compound; space group; theory; V/N [A^3/atom]
Sc6IrAg5; Cmmm; r2SCAN; 19.3